{"formula": "gas-phase reaction CH3CH2OH + Si(OCH3)(OSiH3)3 → CH3OH + Si(OSiH3)3(OCH2CH3)", "case": "second reactant: a molecular model of a methoxy group; surface modeled: silica", "xc": "ωB97X-D3(BJ)", "H–O interatomic distance for the bond that reacts in the first reactant [Å]": 0.96, "first-reactant Mayer bond order for the H–O bond that undergoes reaction": 0.98, "length of the reacting Si–O bond in the second reactant [Å]": 1.62, "Mayer bond order in reactant 2 of the Si–O bond involved in the reaction": 1.24, "partial atomic charge (Hirshfeld) on the reacting silicon of the second reactant [e]": 0.6}
{"formula": "purple plague (AuAl2)", "sg": "Fm-3m", "case": "fluorite-type structure, in shear on (001) along [100], other stresses relaxed", "xc": "DFT-r2SCAN", "remark": "the structure may change to another form before the highest stress", "stiffness of the softest long-wavelength acoustic mode at a shear strain of 17.5% [GPa]": 8.8}